DFT results

| formula | symmetry | case | theory | mean Pb-site bond distance (CN = 4) [Å] |
|---|---|---|---|---|
| Sr2PbO4 | P21/m | - | r²SCAN | 2.071 |
| monoclinic Be$_2$Pb$_2$BiSb$_3$ | C2 | - | r²SCAN | 2.944 |
| monoclinic PbC$_2$O$_4$ | C2/c | - | r2SCAN+rVV10 | 2.486 |
| PbHg2TeSSe | P21 | on the lattice of CdHg2TeSSe | GGA-PBEsol | 2.970 |
| monoclinic Pb$_2$ZnSe$_3$ | Cc | - | HSE | 2.972 |
| NaLiZnPbSe4 | Pc | - | r²SCAN | 2.650 |
| monoclinic AgPbAlTe$_3$ | Cm | - | HSE | 3.158 |
| PbZn3Hg2S5Se | Cm | - | HSE | 2.819 |
| monoclinic CuAgPb$_2$N$_2$O$_2$ | Pm | - | r²SCAN | 2.156 |
| monoclinic Ba$_3$SrPb$_2$S$_8$ | C2 | - | r²SCAN | 2.513 |
| Pb3Hg2Se3Te2 | Cm | - | GGA-PBEsol | 3.041 |
| monoclinic PbGeSi$_6$ | Cm | - | r²SCAN | 2.596 |